Calculations on monoclinic Al1 Ge2 Pt4 Si1 in P2_1 with r2SCAN yield an incompressibility of 170 GPa.
With r2SCAN, we obtain for orthorhombic In2 O5 Sn1 in Pnma a magnetic moment per atom of 0.00 μB/atom.